DFT results

At the LDA level, PbCd2SSe2 (Cm) (remark: without LO-TO splitting) shows a highest-frequency Γ mode without LO–TO splitting of 282 cm-1.

According to PBEsol, Nb3ZrBi2P2 (P3m1) (remark: without LO-TO splitting) has a highest-frequency Γ mode without LO–TO splitting of 422 cm-1.

At the EAM (force field) level, Co3Ni4Pd (P2/m) (remark: without LO-TO splitting) shows a highest-frequency Γ mode without LO–TO splitting of 298 cm-1.

At the PET-OMAD-S (machine-learned potential) level, Mg4ZnTe5 (R3m) shows a G_H of 11.05 GPa, a Young's modulus (Voigt–Reuss–Hill average) of 30.10 GPa, a C11 of 53.14 GPa, a C12 of 28.49 GPa, a C13 of 24.91 GPa and a C33 of 64.74 GPa.

According to r2SCAN, AgMnPO5 (P-1) has a mean atomic volume of 11 Å³/atom.

According to PBEsol, LaAlP2O6 (R-3m) has a mass density of 4.707 g/cc, a mean nearest-neighbour distance of 1.759 Å, an a of 5.075 Å, a c-axis length of 15.36 Å and a P-site bond length averaged over the 3 nearest neighbours of 1.600 Å.

At the PET-OMat-S (machine-learned potential) level, PbSn4Te5 (C2/m) shows a mean atomic volume of 33 Å³/atom.

At the r2SCAN level, BaMgPb (P4/nmm) shows a N(E) within ~0.2 eV of E_F of 0.107 states/eV per atom, a G_H of 20.88 GPa, a Young's modulus (Voigt–Reuss–Hill average) of 51.02 GPa, a C11 of 64.00 GPa, a C12 of 12.33 GPa and a C13 of 19.11 GPa.

According to PBEsol, Y2Cu4Sb5 (I4/mmm) has a C33 of 98.48 GPa, a C44 of 21.01 GPa, a Poisson's ratio from the Hill-averaged bulk and shear moduli of 0.355, a v_L (polycrystal) of 3.948 km/s, a polycrystalline transverse sound velocity of 1.874 km/s and a Debye characteristic temperature from elastic data of 228.3 K.

At the PBE0 level, InAl2P2Sb (Imm2) shows a computed band-gap energy of 1.8 eV.

According to r2SCAN, Al5PAs3Sb (C2) (C2 order with 50% unlike pairs) has a ΔH_f of -0.6 eV per atom.

According to PET-OMat-S (machine-learned potential), Ti5WCo4 (P4/mmm) has a C44 of 60.84 GPa, a Poisson's ratio from the Hill-averaged bulk and shear moduli of 0.347, a v_L (polycrystal) of 5.391 km/s, a polycrystalline transverse sound velocity of 2.606 km/s and a Debye characteristic temperature from elastic data of 363.5 K.

At the PET-OMat-S (machine-learned potential) level, Mn4Hg2S5Se (P3m1) shows a frequency of the lowest Γ-point optical mode (negative values denote imaginary frequencies) of 16.88 cm-1.

According to HSE06, Sr2ScAuO6 (Fm-3m) (at 6 GPa) has a computed E_g (direct) of 3.465 eV.

According to PBEsol, TlCoF6 (R-3) has a net magnetization of 0.5 Bohr magnetons per atom.

At the WC level, WMo2 (P-1) (at 10 GPa) shows a N(E) within ~0.2 eV of E_F of 0.569 states/eV per atom.